First-principles data

formula  space group  system  functional  remark  result  measured
ordered Si₂.₅Ge₀.₅N₄  #6  neutral F in an interstitial position (Fᵢ), 28-atom supercell  r²SCAN  doubtful: the moment doesn't fit the electron count, so bands are partly filled on this k-mesh  total magnetization of the cell 0.802 μB; largest atomic spin magnetic moment 0.339 μB  -
monoclinic hafnium dioxide  -  neutral O vacancy (VO) (4-fold site), 24-site supercell, μ_O at the O-rich limit  MACE-MPA-0 (machine-learned potential)  -  E_f 6.51 eV  -
Al5P2As3  Cm  -  revPBE+D3(BJ)  doubtful: it includes the strain energy of another functional's geometry  formation energy per atom -0.42 eV/atom  -
thortveitite (scandium pyrosilicate)  #12  Sb replacing Si (SbSi), on 1 of 6 sublattice sites  DFT-LDA  -  total magnetization of the cell 1 μB; largest atomic spin magnetic moment 0.294 μB  -
gallium(II) selenide  -  two-dimensional (2D) nanosheet  GGA-PBE  -  valence band maximum below the vacuum level 5.83 eV  -
MgZn3  P63/mmc  -  PET-OMAD-S (machine-learned potential)  -  bulk modulus K 68 GPa  -
rutile titania  #136  -  GGA-PBEsol  doubtful  effective mass of electrons 0.83 m_0  TiO2 (anatase, I41/amd): electron mass = 1 m_e (single crystal)
In₃PbPd₁₂  #229  -  GGA-PBE  doubtful  density of electronic states g(E) within roughly 0.4 eV on either side of the Fermi level 0.629 states/eV per atom  -